Computed values

We ran DFT (r2SCAN) on Zn2MgO3 [Pmn2_1] and found that its formation enthalpy is -2.03 eV atom⁻¹.
We ran PBEsol+D3(BJ) on Sr2Sb2O2S3 [C2/m] (remark: doubtful: it includes the strain energy of another functional's geometry) and found that its formation enthalpy is -1.70 eV atom⁻¹.
We ran DFT (PBEsol) on RuMoTi2 [Fm-3m] and found that its formation enthalpy is -0.39 eV atom⁻¹.
When AlZnNi3Ca [P2/m] is calculated with DFT-LDA (remark: doubtful: it includes the strain energy of another functional's geometry), the formation enthalpy is -0.38 eV atom⁻¹.
When La3Au3SbP2H3 [R3] is calculated with hybrid DFT (HSE06), the formation enthalpy is -0.88 eV atom⁻¹.
When GaGe2Sb [I-42d] is calculated with SevenNet-l3i5 (machine-learned potential), the formation enthalpy is 0.05 eV atom⁻¹.
We ran DFT (PBEsol) on Mn5Sc [F-43m] (remark: not the ground state) and found that its formation enthalpy is 0.01 eV atom⁻¹.
We ran r²SCAN+SOC on ordered W0.625Mo0.375 [P-4m2] and found that its formation enthalpy is 0.13 eV atom⁻¹.
When LiSiNO [Pmmn] is calculated with DFT (PBEsol), the formation enthalpy is -1.76 eV atom⁻¹.
When In4NP2As [Pm] is calculated with DFT-LDA (remark: doubtful: it includes the strain energy of another functional's geometry), the formation enthalpy is -0.10 eV atom⁻¹.
Experiment gives BaCl2 (Pnma) a formation enthalpy of -862.7 kJ/mol, or -2.98 eV/atom (298 K). When hexagonal BaCl2 is calculated with DFT-LDA (remark: doubtful: it includes the strain energy of another functional's geometry), the formation enthalpy is -2.78 eV atom⁻¹.
We ran RPA@r²SCAN on InNaO2 [R3m] and found that its formation enthalpy is -1.86 eV atom⁻¹.
We ran hybrid DFT (HSE06) on MgCd3Hg2Te6 [P3m1] and found that its formation enthalpy is -0.56 eV atom⁻¹.
We ran r²SCAN+rVV10 on LiGeAs [R-3m] and found that its formation enthalpy is -0.29 eV atom⁻¹.
When TaHf3CN3 [Pmm2] is calculated with PET-OMAD-S (machine-learned potential), the formation enthalpy is -1.59 eV atom⁻¹.
We ran r²SCAN+rVV10 on GaSc3O [Pm-3m] and found that its formation enthalpy is -1.70 eV atom⁻¹.
We ran AM05 on AlNiRuTa [P4mm] and found that its formation enthalpy is -0.44 eV atom⁻¹.
We ran rev-vdW-DF2 on ZrAg3NaS4 [P-43m] and found that its formation enthalpy is -0.82 eV atom⁻¹.
We ran hybrid DFT (HSE06) on Ti2TaCN2 [Cm] (remark: doubtful: it includes the strain energy of another functional's geometry) and found that its formation enthalpy is -1.05 eV atom⁻¹.
We ran vdW-DF-cx on ScGeSb [P4/nmm] and found that its formation enthalpy is -0.58 eV atom⁻¹.
We ran DFT-LDA on SrBaSeSO8 [P3m1] (remark: doubtful: it includes the strain energy of another functional's geometry) and found that its formation enthalpy is -2.20 eV atom⁻¹.
When Al3Cu2RhZr3 [P-62m] is calculated with hybrid DFT (HSE06), the formation enthalpy is -0.66 eV atom⁻¹.
When PTeS [C2/m] is calculated with DFT (PBEsol), the formation enthalpy is -0.01 eV atom⁻¹.
We ran DFT (PBEsol) on AgSrI5Br [P1] and found that its formation enthalpy is -0.89 eV atom⁻¹.